Within HSE06 (relaxed in HSE06) + transition-state theory with r²SCAN prefactors, interstitial hydrogen in low-density amorphous InGaZnO4 (5.53 g/cm³) (168-atom supercell, sample 1) (remark: a learned potential made the glass; the activation energy is too high, to judge by measurements; the highest saddle's energy is only estimated) is found to have a trap-limited defect diffusivity at 100 °C as log10(D in cm²/s), E_F at the CBM, trapping in charge state -1 of -16.5, a trap-limited defect diffusivity at 200 °C as log10(D in cm²/s), E_F at the CBM, trapping in charge state -1 of -13.2, a trap-limited defect diffusivity at 300 °C as log10(D in cm²/s), E_F at the CBM, trapping in charge state -1 of -11.1 and a trap-limited defect diffusivity at 400 °C as log10(D in cm²/s), E_F at the CBM, trapping in charge state -1 of -9.6.